First-principles data

r²SCAN+rVV10 predicts that the band of the Si-Cl stretch of Cl bonded to Si (one mode per cell) at the reacting site before the step Cl* + H* → HCl(g) (at neighbouring atoms of two dimers in one row (Si-Cl and Sn-H)) on otherwise bare Si(001)-2×1 (computational cell 2.4 nm² in area) has an avg. bond length (stretching bonds) of 2.072 Å and a longitudinal Cartesian force constant between the bonded atoms of 13.8 eV/Å².

PBEsol on r²SCAN geometries predicts that an extra Si atom in amorphous Ru80P20 (relaxed from the largest voids, mean over sites) (remark: not checked against measurements; a learned potential made the glass) has a dissolution energy relative to bulk Si of -0.83 eV.

RPBE predicts that an isolated Ir adatom on Ag(111) under 3% biaxial compressive strain (remark: the same calculation in r2SCAN+rVV10 missed its lab check on metal adatoms; functionals disagree on its spin) has an adatom binding energy relative to the free atom (negative = bound) of -2.596 eV.

binary-encounter-Bethe (BEB) theory on G0W0 levels//ωB97X-D3(BJ) gives gaseous SeF (name: selenium monofluoride) (remark: not checked against measurements) a total electron impact ionisation cross-section at 70 eV of 5.08 Å², a total electron impact ionisation cross-section at 100 eV of 4.99 Å², a total electron impact ionisation cross-section at 200 eV of 4.04 Å², a total electron impact ionisation cross-section at 500 eV of 2.43 Å² and a total electron impact ionisation cross-section at 1000 eV of 1.49 Å².

r²SCAN ΔSCF on r²SCAN+rVV10 geometries predicts that a surface O atom (bonded to H and Zr, and to Zn of the adsorbate; level with the adsorbate-free surface's top heavy atom) beside the adsorbed product of the step O-H* + ZnEt2 → O-ZnEt* + C2H6 on hydroxylated (-111) facet of m-ZrO2 bearing 2.3 terminal and 2.3 bridging OH groups plus 2.3 adsorbed H2O per nm² (θ = 0.75 nm⁻²) (remark: its lab check passed, but had no case like this; the product may have lower forms) has a BE(O 1s) relative to E_vac of the surface prior to adsorption (single-line experimental calibration) of 535.91 eV, an O 1s core-level shift with respect to the substrate line of 1.40 eV, an initial-state term of ΔE_B(O 1s) relative to the substrate line of 0.11 eV and a final-state (screening) contribution to the O 1s binding energy shift from the substrate line of 1.29 eV.

r²SCAN on HSE06 geometries predicts that a strontium-for-aluminum substitution in wurtzite aluminum nitride (charge 0, spin 1/2, about Cs symmetry, nucleus: Sr with 5 N at 2.28 to 2.95 Å, part of the defect, 2.28 Å from the atom with the most spin) (remark: the isotropic part lacks core polarization) has an isotropic ⁸⁷Sr hyperfine coupling constant of -0.07 MHz and an axial hyperfine constant b(⁸⁷Sr) (with A∥ = a + 2b) of -15.8 MHz.

HSE06 on r²SCAN+rVV10 geometries gives Er-doped polar orthorhombic Hf0.5Zr0.5O2 (Pca2₁) with Er on 6.25% of cation sites and charge-compensating vacancies on 1.56% of O sites (in-plane cell vectors of the polar phase's (001) plane scaled by 0% biaxial strain, own orientation of lowest energy, one special quasi-random Hf15Zr15Er2O63 cell) (remark: not checked against measurements; 4f levels left out) a HOMO energy relative to the polar Pca2_1 film, anion-aligned of 0.00 eV and a conduction-band-minimum shift from the polar Pca21 film's value, anion-aligned of 0.00 eV.

DFT (r2SCAN) predicts that a two-dimensional SnTe monolayer with the SnS-type lattice (at +2% strain along the zigzag axis with the other axis held, uniform polarization reversal at fixed lattice) (remark: not checked against measurements) has a switching barrier E_b of 21.08 meV per 4-atom cell.